Computed values

## tetragonal Al2 S4 Zn1 [I4̄]
r2SCAN results
formation energy: -1.20 eV/atom

## LaIO4 [Cc]
r2SCAN+rVV10 results
formation energy: -1.88 eV/atom

## LiGe2BrCl2 [P-3m1]
r2SCAN+D4 results
formation energy: -1.04 eV/atom

## tetragonal Si2 Tc2 Y1 [I4/mmm]
r2SCAN results
formation energy: -0.66 eV/atom

## orthorhombic H8 Ru1 Sr1 [Ccce]
r2SCAN results
formation energy: -0.30 eV/atom

## hexagonal Ir2 La3 Rh1 Sn3 [P6̄2m]
r2SCAN results
formation energy: -0.90 eV/atom

## rhombohedral C1 Ir7 Rh2 [R3m]
r2SCAN results
formation energy: 0.13 eV/atom

## triclinic Li4 O5 W1 [P1̄]
HSE06 results
formation energy: -2.25 eV/atom

## orthorhombic Al1 H4 Li1 [Cmmm]
r2SCAN+rVV10 results
formation energy: -0.23 eV/atom
measured: Al1 H4 Li1 (P21/c): formation enthalpy -116.3 kJ/mol, or -0.2009 eV/atom (298.15 K)

## Tl2HgI4 [I-4]
PBE results
formation energy: -0.48 eV/atom

## monoclinic Ba1 Mg2 S4 Sr1 [Cm]
r2SCAN results
formation energy: -2.01 eV/atom

## orthorhombic Cs1 O6 Te1 V1 [Ima2]
HSE06 results
formation energy: -1.73 eV/atom

## tetragonal F1 Nd1 Pt1 Si1 [P4/nmm]
r2SCAN results
formation energy: -2.09 eV/atom

## rhombohedral In1 Sn1 Te1 [R3̄m]
r2SCAN+rVV10 results
formation energy: -0.28 eV/atom

## monoclinic H2 Pd2 Rh1 Sc1 [C2], nonmagnetic calculation
r2SCAN results
formation energy: -0.56 eV/atom

## hexagonal Mo3 Se3 Tl1 [P6₃/m]
r2SCAN+rVV10 results
formation energy: -0.57 eV/atom

## orthorhombic Rb2 Sn1 Zn1 [Cmcm]
HSE06 results
formation energy: -0.18 eV/atom

## monoclinic Na3 Nb1 Se4 [C2]
r2SCAN+rVV10 results
formation energy: -1.16 eV/atom

## LiMgCd [P3m1]
r2SCAN results
formation energy: -0.17 eV/atom

## macedonite (PbTiO₃)
HSE06 results
formation energy: -2.38 eV/atom
measured: formation enthalpy -1198.7 kJ/mol (macedonite, 298.15 K)

## Hf2Nb5Pt [P4/mmm]
r2SCAN results
formation energy: -0.31 eV/atom

## tetragonal Ga1 O4 Ta1 [I4₁md]
r2SCAN results
formation energy: -2.65 eV/atom

## orthorhombic Pt1 S1 Sn1 [Pca2₁]
HSE06 results
formation energy: -0.68 eV/atom

## tetragonal Bi1 Th2 [I4/mcm]
r2SCAN results
formation energy: -0.46 eV/atom